Simulation summary

Crystal  Symmetry  Functional  Remark  Formation enthalpy [eV/atom]
Ag₂SrGeCl₆  R3, rhombohedral  BLYP  doubtful: it includes the strain energy of another functional's geometry  -1.22
Sr₂Li₂HfSe₅  C2/m, monoclinic  DFT (PBEsol)  -  -1.59
AgIn₂  Fm3̄m, cubic  DFT (PBEsol)  -  -0.03
SrMgZnIn₂  I4̄m2, tetragonal  DFT (r2SCAN)  -  -0.35
RhPt₃  Pmmm, orthorhombic  DFT (LDA)  doubtful: it includes the strain energy of another functional's geometry  0.01
Ag₅Ge  C2/m, monoclinic  DFT (PBEsol)  -  0.04
Rb₂CN₂  C2/m, monoclinic  DFT (PBEsol)  -  -0.50
AgAlS₂  P3m1, trigonal  DFT (LDA)  -  -0.81
TiPdNiSi  F4̄3m, cubic  DFT (r2SCAN)  -  -0.56
SrCaNBr  R3m, rhombohedral  PET-MAD-S 1.6 (machine-learned potential)  -  -1.63
AlAsGeSe  P3m1  MACE-MPA-0+D3(BJ) (machine-learned potential)  -  -0.33
Sc₃Ru₂Zn  P4/mmm, tetragonal  hybrid DFT (HSE06)  -  -0.68
Ba2Ag2SO3  Fmmm  DFT (PBEsol)  -  -1.28
monoclinic WP₂  -  MACE-MPA-0 (machine-learned potential)  -  -0.39
Be₂CdZnSe₂S₂  C2, monoclinic  DFT (r2SCAN)  -  -0.90
TaNb₂S₂Se₄  P3m1, trigonal  DFT (r2SCAN)  doubtful: it includes the strain energy of another functional's geometry  -1.03